Calculations on YAgS2 in R3m, rhombohedral with LDA yield a hole effective mass (harmonic mean over directions) of 0.495 m0 and a median photon energy of the optical transitions of 4.782 eV. With TASK, we obtain for ilmenite-type calcium tin oxide (remark: doubtful) a hole effective mass (harmonic mean over directions) of 2.377 m0. Calculations on C4H4N2O3 in P-1, triclinic (P = 3 GPa) with r²SCAN+D4 yield a hole effective mass (harmonic mean over directions) of 2.914 m0. With optB88-vdW, we obtain for O1-nickel dioxide (+0.8% strain applied along the [1-100] axis) (remark: doubtful: it relaxed to a cell whose proportions differ from the given one's by over 8%) a hole effective mass (harmonic mean over directions) of 3.313 m0, an E_strain of 0.599 meV atom⁻¹ and an applied uniaxial stress (σ > 0 for tension) of 2.462 GPa. With r2SCAN, we obtain for La2Zr2O7 in C2/m (+1.5% biaxial strain in the (001) plane) (remark: doubtful) a hole effective mass (harmonic mean over directions) of 1.757 m0. Calculations on C4H7I2NSe2 in Cc, monoclinic (in the unit cell of C4H7I2NS2) with r2SCAN yield a hole effective mass (harmonic mean over directions) of 3.998 m0. With PBEsol, we obtain for Zr3TiO8 in I-42m a hole effective mass (harmonic mean over directions) of 1.583 m0. Calculations on SrHOI in P6_3mc, hexagonal with mBEEF yield a hole effective mass (harmonic mean over directions) of 0.987 m0. Calculations on SnMgP2O8 in C2/m, monoclinic (under biaxial strain of +1% in the (010) plane) with r2SCAN (remark: doubtful) yield a hole effective mass (harmonic mean over directions) of 2.062 m0. With PBEsol, we obtain for AlGa5P2As4 in Pmm2, orthorhombic ([010]–[001] shear strain: +5.4%) a hole effective mass (harmonic mean over directions) of 0.150 m0, an E_strain of 11.38 meV atom⁻¹ and a shear component of the stress tensor of 3.090 GPa. Calculations on SrIn2S4 (strontium indium sulfide) in I422, tetragonal with MS2 yield a hole effective mass (harmonic mean over directions) of 0.966 m0. With PBEsol, we obtain for MnRaTeO6 in P312, trigonal (P = 4 GPa) a hole effective mass (harmonic mean over directions) of 2.894 m0, a maximum spin magnetic moment on a single atom of 2.657 μB, a MAE (positive for easy axis) of -0.009 meV atom⁻¹, a volumetric magnetocrystalline anisotropy K_mc (positive for easy axis, negative for easy plane) of -0.100 MJ/m³ and a μ_orb of the most magnetic element of -0.025 μB.